In₂Pa₂S₅ [Cmce] / r2SCAN+rVV10 / resistivity × MFP, worst axis: 411 ×10⁻¹⁶ Ω m² / spin polarisation of the current: 100 %
YTi₂Si₂ [I4/mmm] / r²SCAN / resistivity × MFP, worst axis: 34.9 ×10⁻¹⁶ Ω m²
Y₃ScAg₂ [P4/mmm] / r²SCAN / resistivity × MFP, worst axis: 86.8 ×10⁻¹⁶ Ω m²
CuSn4 [P4/mmm] / r²SCAN / resistivity × MFP, worst axis: 8.60 ×10⁻¹⁶ Ω m²
NiInO₃ [Pnma] / r2SCAN+U / resistivity × MFP, worst axis: 48.7 ×10⁻¹⁶ Ω m² / spin polarisation of the current: 100 %
Sc₁₀Ga₃Te₃ [P-62m] / r²SCAN / resistivity × MFP, worst axis: 43.6 ×10⁻¹⁶ Ω m²
Au₃Bi₅Sb [P31m] / r2SCAN+rVV10 / resistivity × MFP, worst axis: 13.2 ×10⁻¹⁶ Ω m²
HfMoCu [P4/nmm] / r²SCAN / resistivity × MFP, worst axis: 24.2 ×10⁻¹⁶ Ω m²
PtIrTe3 [R-3m] / r2SCAN+rVV10 / resistivity × MFP, worst axis: 34.0 ×10⁻¹⁶ Ω m²
Ca2Ag3ZnAl4 [P-4m2] / r²SCAN / resistivity × MFP, worst axis: 14.1 ×10⁻¹⁶ Ω m²
Y₃PdGa₃ [C2/m] / r²SCAN / resistivity × MFP, worst axis: 59.4 ×10⁻¹⁶ Ω m²
Y₂ScGaO [P4/mmm] / r²SCAN / resistivity × MFP, worst axis: 14.2 ×10⁻¹⁶ Ω m²
V5Zn [C2/m] / r²SCAN / resistivity × MFP, worst axis: 18.4 ×10⁻¹⁶ Ω m²
W₃NiB₃ [Cmcm] / r²SCAN / resistivity × MFP, worst axis: 16.1 ×10⁻¹⁶ Ω m²
NiAu₆ [C2/m] / r²SCAN / resistivity × MFP, worst axis: 17.4 ×10⁻¹⁶ Ω m²
MoNi₃Pd₃ [P6₃/m] / r²SCAN / resistivity × MFP, worst axis: 25.4 ×10⁻¹⁶ Ω m²
La₄Ir₃Ga₁₆ [P4/mmm] / r²SCAN / resistivity × MFP, worst axis: 88.4 ×10⁻¹⁶ Ω m²
Ti₅Ga₂Sn [I4/mcm] / r²SCAN / resistivity × MFP, worst axis: 24.3 ×10⁻¹⁶ Ω m² / spin polarisation of the current: 25 %
Mn₃Ir [Pmmn] / r²SCAN / resistivity × MFP, worst axis: 18.0 ×10⁻¹⁶ Ω m² / spin polarisation of the current: -16 %
NbNi₂Se₃ [P2₁/m] / r2SCAN+rVV10 / resistivity × MFP, worst axis: 107 ×10⁻¹⁶ Ω m²
SrCu₅Al₇ [Imm2] / r²SCAN / resistivity × MFP, worst axis: 18.4 ×10⁻¹⁶ Ω m²
MnCu₄Au₅ [P4/mmm] / r²SCAN / resistivity × MFP, worst axis: 9.72 ×10⁻¹⁶ Ω m² / spin polarisation of the current: 19 %
SrNiC [P4/nmm] / r2SCAN+rVV10 / resistivity × MFP, worst axis: 122 ×10⁻¹⁶ Ω m²
WPdPt6 [P4/mmm] / r²SCAN / resistivity × MFP, worst axis: 22.8 ×10⁻¹⁶ Ω m²